First-principles data

compound & system & method & remark & result \\
\hline
amorphous In-Ga oxide (In:Ga = 1:5) & Ga atom (bonded to 5 O at 1.81 to 2.09 Å), defect-free, quenched sample 2 & HSE06 on r2SCAN geometries & such values missed their lab check; a learned potential made the glass & quadrupole interaction constant C_Q of the ⁷¹Ga nucleus -26.2 MHz \\
amorphous InGaZnO$_4$ (a-InGaZnO$_4$) & Ga atom (bonded to 4 O; 3.35 Å from the defect) at an O vacancy holding two H (charge 0; as two H on metals; the missing O was bonded to 3 In and 1 Zn; nearest metals In at 1.8 Å, Zn at 2.0 Å, In at 2.2 Å, In at 2.6 Å and Ga at 3.5 Å) & LAK on r2SCAN geometries & such values missed their lab check; a learned potential made the glass; includes a lasting rearrangement of the glass; the sign means little, as η is near 1 & quadrupole interaction constant C_Q of the ⁷¹Ga nucleus -9.7 MHz \\
amorphous In-Ga-Zn oxide (In:Ga:Zn = 1:3:2) & Ga atom (bonded to 4 O at 1.80 to 1.92 Å), defect-free, quenched sample 2 & LAK on r2SCAN geometries & such values missed their lab check; a learned potential made the glass & quadrupole interaction constant C_Q of the ⁷¹Ga nucleus -19.7 MHz \\
non-crystalline In-Ga oxide of metal composition In:Ga = 1:1 & Ga atom (bonded to 4 O at 1.83 to 1.87 Å), defect-free, quenched sample 4 & r2SCAN with semicore states & such values missed their lab check; a learned potential made the glass & quadrupole interaction constant C_Q of the ⁷¹Ga nucleus 10.0 MHz \\
amorphous indium gallium zinc oxide with an atomic ratio of In:Ga:Zn = 2:3:1 & Ga atom (bonded to 4 O at 1.81 to 1.87 Å), defect-free, quenched sample 1 & r2SCAN with semicore states & such values missed their lab check; a learned potential made the glass & quadrupole interaction constant C_Q of the ⁷¹Ga nucleus 20.2 MHz \\
amorphous In-Ga-Zn oxide (In:Ga:Zn = 4:2:3) & Ga atom (bonded to 4 O at 1.82 to 1.88 Å), defect-free, quenched sample 2 & r2SCAN with semicore states & such values missed their lab check; a learned potential made the glass & quadrupole interaction constant C_Q of the ⁷¹Ga nucleus 22.9 MHz \\
non-crystalline Ga-Zn oxide of metal composition Ga:Zn = 2:1 & Ga atom (bonded to 4 O; to 5 O without the defect; 3.24 Å from the defect) at interstitial H (charge -1; as H on metal; nearest metals Ga at 1.6 Å, Ga at 2.1 Å, Ga at 2.9 Å, Zn at 3.1 Å and Zn at 3.2 Å) & DFT-r2SCAN & such values missed their lab check; a learned potential made the glass; usually not the lowest form at this charge; includes a lasting rearrangement of the glass & quadrupole interaction constant C_Q of the ⁷¹Ga nucleus -24.9 MHz; EFG tensor asymmetry 0.59 \\
amorphous Ga$_2$O$_3$ (a-Ga$_2$O$_3$) & Ga atom (bonded to 5 O at 1.85 to 2.15 Å) (the higher in coupling of 2 such), defect-free, quenched sample 2 & HSE06 on r2SCAN geometries & such values missed their lab check; a learned potential made the glass & quadrupole interaction constant C_Q of the ⁷¹Ga nucleus -11.3 MHz \\